Calculated properties

CGaV2 MAX phase, (11-20) face, film thickness 7.3 Å
functional: DFT-HSE06
near-Fermi-level density of states (DOS, window half-width ≈ 0.2 eV): 0.379 states/eV per atom